{"compound": "Al1 B4 Be1 Mn4", "space_group": "Immm, orthorhombic", "method": "r2SCAN", "average volume per atom [Å³ per atom]": 9.2}
{"compound": "In1 N1 Ta1", "space_group": "Pmc21, orthorhombic", "method": "r2SCAN", "average volume per atom [Å³ per atom]": 16.3}
{"compound": "Al1 N5 Ti3", "space_group": "C2/m, monoclinic", "method": "r2SCAN", "average volume per atom [Å³ per atom]": 10.4}
{"compound": "Cu1 Mn1 P2 Zn1", "space_group": "P21/c, monoclinic", "method": "r2SCAN+rVV10", "average volume per atom [Å³ per atom]": 13.5}
{"compound": "Cu1 S3 Se1", "space_group": "P21, monoclinic", "method": "r2SCAN+rVV10", "average volume per atom [Å³ per atom]": 21.0}
{"compound": "Mo1 O5 Zn2", "space_group": "P-1, triclinic", "method": "r2SCAN", "average volume per atom [Å³ per atom]": 12.5}
{"compound": "Ag1 Ta2 Te6 Y1", "space_group": "P-1, triclinic", "method": "r2SCAN+rVV10", "average volume per atom [Å³ per atom]": 28.3}
{"compound": "Ag1 Cu2 Sn1", "space_group": "Pmmn, orthorhombic", "method": "r2SCAN", "average volume per atom [Å³ per atom]": 15.7}
{"compound": "Bi5 Ge4 Hf1", "space_group": "Pca21, orthorhombic", "method": "r2SCAN+rVV10", "average volume per atom [Å³ per atom]": 28.1}
{"compound": "Ag3Ge2", "space_group": "Imma", "method": "r2SCAN", "average volume per atom [Å³ per atom]": 19.7}
{"compound": "Au2 Mo1 O6 Ru1", "space_group": "P3, trigonal", "method": "r2SCAN", "average volume per atom [Å³ per atom]": 13.4}
{"compound": "Ge1 Hf1 Mn1", "space_group": "P-62m, hexagonal", "method": "r2SCAN", "average volume per atom [Å³ per atom]": 16.6}